Task: estimate the HSE03 result for a (100)-oriented surface of Mo3Nb2Ti in #35 (9.5 Å thick film) (remark: doubtful: it includes the strain energy of another functional's geometry).
Answer: surface energy per unit area 2.93 J m-2

Task: estimate the DFT (PBEsol) result for a (11-20)-oriented surface of Ga5N2P2Sb in #160 (7.3 Å thick film).
Answer: surface energy per unit area 0.34 J m-2

Task: estimate the hybrid DFT (HSE06) result for the (100) surface of CaPtAl in P4/nmm (10.5 Å film) (remark: doubtful: it includes the strain energy of another functional's geometry).
Answer: surface energy per unit area 1.08 J m-2

Task: estimate the DFT (PBEsol) result for a (10-11)-oriented surface of Mn3Ge in #194 (12.0 Å thick film) (remark: doubtful).
Answer: surface energy per unit area 2.43 J m-2

Task: estimate the DFT (r2SCAN) result for the (010) surface of BaPdO3 in C2/m (8.4 Å film).
Answer: surface energy per unit area 0.83 J m-2

Task: estimate the hybrid DFT (HSE06) result for a (010)-oriented surface of HfBi2FeO6 in #14 (6.0 Å thick film).
Answer: surface energy per unit area 0.70 J m-2

Q: What does MACE-MPA-0 (machine-learned potential) give for a (110)-oriented surface of Ga4CuCo5 in #123 (8.0 Å thick film)?
A: The surface energy per unit area is 1.53 J m-2.

Task: estimate the hybrid DFT (HSE06) result for the (110) surface of BaPdZnSb2 in P4/nmm (7.1 Å film) (remark: doubtful: it includes the strain energy of another functional's geometry).
Answer: surface energy per unit area 0.62 J m-2

Q: What does HSEsol+SOC give for a (110)-oriented surface of PdRuAs in #216 (6.1 Å thick film) (remark: doubtful: it includes the strain energy of another functional's geometry)?
A: The surface energy per unit area is 1.66 J m-2.

Task: estimate the r2SCAN+D3(BJ)+SOC result for a (010)-oriented surface of Sn2Au2CuAg in #67 (6.6 Å thick film) (remark: doubtful: it includes the strain energy of another functional's geometry).
Answer: surface energy per unit area 0.97 J m-2

Task: estimate the EAM (force field) result for the (11-20) surface of PtNi2Cu3 in P-6m2 (7.7 Å film).
Answer: surface energy per unit area 2.04 J m-2

Task: estimate the PET-MAD-S 1.6 (machine-learned potential) result for a (010)-oriented surface of RbCl2F in #8 (11.5 Å thick film).
Answer: surface energy per unit area 0.13 J m-2

Q: What does HISS give for a (100)-oriented surface of Au3SrSi2 in #12 (14.6 Å thick film) (remark: doubtful: it includes the strain energy of another functional's geometry)?
A: The surface energy per unit area is 0.87 J m-2.

Q: What does hybrid DFT (HSE06) give for a (110)-oriented surface of vanadium nitride (VN) in #109 (5.6 Å thick film) (remark: doubtful: it includes the strain energy of another functional's geometry)?
A: The surface energy per unit area is 3.37 J m-2.

Task: estimate the PET-OMAD-S (machine-learned potential) result for a (100)-oriented surface of AlGa4In in #12 (10.2 Å thick film).
Answer: surface energy per unit area 0.64 J m-2

Q: What does DFT (r2SCAN) give for a (001)-oriented surface of Co2Fe3 in #139 (21.1 Å thick film) (remark: doubtful: it includes the strain energy of another functional's geometry)?
A: The surface energy per unit area is 2.80 J m-2.

Task: estimate the rev-vdW-DF2 result for a (10-10)-oriented surface of CuRh3Ti2 in #164 (11.1 Å thick film) (remark: doubtful: it includes the strain energy of another functional's geometry).
Answer: surface energy per unit area 2.53 J m-2

Task: estimate the DFT (PBEsol) result for a (110)-oriented surface of RuV3 in #225 (10.4 Å thick film).
Answer: surface energy per unit area 3.12 J m-2

Q: What does DFT (r2SCAN) give for a (100)-oriented surface of Zn4Pd2Y in #136 (7.3 Å thick film)?
A: The surface energy per unit area is 1.54 J m-2.

Q: What does MACE-MPA-0 (machine-learned potential) give for a (11-20)-oriented surface of ZrHfN2 in #187 (4.7 Å thick film)?
A: The surface energy per unit area is 2.24 J m-2.

Q: What does hybrid DFT (HSE06) give for a (110)-oriented surface of full-Heusler InCu2Mn (4.3 Å thick film) (remark: doubtful: it includes the strain energy of another functional's geometry)?
A: The surface energy per unit area is 1.03 J m-2.

Q: What does hybrid DFT (HSE06) give for the (11-20) surface of HgZn3Se4 in P3m1 (10.1 Å film)?
A: The surface energy per unit area is 0.21 J m-2.

Q: What does DFT (PBEsol) give for the (110) surface of MgRh2In in Fm-3m (4.4 Å film)?
A: The surface energy per unit area is 1.67 J m-2.

Task: estimate the LAK result for the (001) surface of NaGaAs in C2/m (21.3 Å film) (remark: doubtful: it includes the strain energy of another functional's geometry).
Answer: surface energy per unit area 0.26 J m-2